## amorphous Ta31Nb30Ti28Hf11 oxide
r2SCAN with HSE06's shift results
remark: a learned potential made the glass
calculated Tauc gap: 4.22 eV
refractive index at 633 nm: 2.171

## amorphous Si0.77Sr0.14Mg0.09O1.77
r2SCAN with HSE06's shift results
remark: a learned potential made the glass
calculated Tauc gap: 6.73 eV
refractive index at 633 nm: 1.520

## 57.1HfO2-23.8Nb2O5-12.2La2O3-6.8SiO2 glass (mol%)
r2SCAN with HSE06's shift results
remark: a learned potential made the glass
calculated Tauc gap: 4.55 eV
refractive index at 633 nm: 2.076

## amorphous Hf0.48Sr0.22Al0.2Ba0.1O1.58
r2SCAN with HSE06's shift results
remark: a learned potential made the glass
calculated Tauc gap: 5.51 eV
refractive index at 633 nm: 1.877

## amorphous Si0.57Al0.43O1.785
r2SCAN with HSE06's shift results
remark: a learned potential made the glass
calculated Tauc gap: 6.53 eV
refractive index at 633 nm: 1.534

## amorphous As0.4Sb0.25Te0.35
r2SCAN with HSE06's shift results
remark: a learned potential made the glass; this method failed a lab check: Tauc gap, between like materials
calculated Tauc gap: 0.539 eV

## amorphous Al0.43B0.29Si0.28O1.64
r2SCAN with HSE06's shift results
remark: a learned potential made the glass
calculated Tauc gap: 6.69 eV
refractive index at 633 nm: 1.536

## amorphous SiYOxNy (Si:Y = 95:5, O:N = 38:62)
r2SCAN with HSE06's shift results
remark: a learned potential made the glass
calculated Tauc gap: 4.61 eV
refractive index at 633 nm: 1.873